Calculated properties

PBE0-D3(BJ)//ωB97X-D3(BJ) gives the gas-phase dissociation InMe2(SH) → InMe2 + SH (remark: not checked against measurements) a D_0 of 3.36 eV.
ωB97M-V//ωB97X-D3(BJ) predicts that bond breaking in a free TaO molecule to give neutral Ta and O atoms (remark: not checked against measurements; includes a large, rough spin-orbit shift; an atom's spin-orbit lowering may be too small) has a D_0 of 7.68 eV.
PBE0-D3(BJ)//ωB97X-D3(BJ) predicts that the gas-phase dissociation Nb(O)Me3 → NbMe3 + O (remark: not checked against measurements) has a D_0 of 7.85 eV.
PBE0-D3(BJ)//ωB97X-D3(BJ) predicts that the gas-phase dissociation GaMe2(NiPr2) → GaMe(NiPr2) + CH3 (remark: not checked against measurements) has a D_0 of 3.17 eV.
r2SCAN-D4//ωB97X-D3(BJ) gives the gas-phase dissociation SnMe3(OPh) → SnMe2(OPh) + CH3 (remark: not checked against measurements) a D_0 of 2.63 eV.
ωB97M-V//ωB97X-D3(BJ) gives the vapor-phase elimination of atomic H from SiH3(NC4H8) to give SiH2(NC4H8) (ligand: pyrrolidino) (remark: not checked against measurements) a D_0 of 3.79 eV.
B2GP-PLYP-D3(BJ)//ωB97X-D3(BJ) gives the gas-phase dissociation CF3CO → CF2CO + F (parent molecule: trifluoroacetyl radical) (remark: not checked against measurements) a D_0 of 3.80 eV.
ωB97M-V//ωB97X-D3(BJ) predicts that the gas-phase dissociation HfCl(OMe) → HfCl + OCH3 (remark: not checked against measurements; the spin-orbit correction may lower a closed shell slightly too much) has a D_0 of 5.32 eV.
ωB97M-V//ωB97X-D3(BJ) predicts that the gas-phase dissociation Zn(CH2SiMe3)Cl → Zn(CH2SiMe3) + Cl (remark: not checked against measurements) has a D_0 of 4.69 eV.
CCSD(T)//ωB97X-D3(BJ) predicts that the vapor-phase elimination of atomic Cl from Ti(SiH3)Cl3 to give Ti(SiH3)Cl2 (remark: not checked against measurements; some of this molecule's thresholds have a large triples correction) has a D_0 of 4.44 eV.
ωB97M-V//ωB97X-D3(BJ) gives the gas-phase dissociation PMe → P + CH3 (remark: not checked against measurements) a D_0 of 2.79 eV.
PBE0-D3(BJ)//ωB97X-D3(BJ) predicts that the gas-phase dissociation Co(allyl)(CO)3 → Co(CO)3 + allyl (remark: not checked against measurements; the double hybrid and the other functionals disagree) has a D_0 of 2.06 eV.